Computed values

With HSE06, we obtain for a Si dangling bond (backed by three Si, a centre of the Pb family) near the interface of SiO2 on Si(001) under 1.5% biaxial tension (0.9 Å into the Si from interface 1) (remark: one site in one model; this method missed its lab check) an isotropic hyperfine coupling constant A_iso of the 29Si nucleus with the most spin density, charge state 0 of -274.7 MHz.
With HSE06, we obtain for a Si₂Ge≡Si• defect at a HfO2/SiO2 dielectric on Si0.5Ge0.5(001) pseudomorphic to Si (0.6 Å into the Si0.5Ge0.5 from interface 4, the lower (001) face of Si0.5Ge0.5 against SiO2) (remark: one site in one model; this method missed its lab check) an isotropic hyperfine coupling constant A_iso of the 29Si nucleus with the most spin density, charge state 0 of -281.2 MHz.
With HSE06, we obtain for an interstitial H atom near the interface of a Si4O5N2 layer on Si(001) (2.5 Å into the Si from interface 2, bonded to 2 Si at charge +1, bonded to 1 Si at charge -1) (remark: one site in one model; this method missed its lab check) an isotropic hyperfine coupling constant A_iso of the 29Si nucleus with the most spin density, charge state 0 of -140.3 MHz.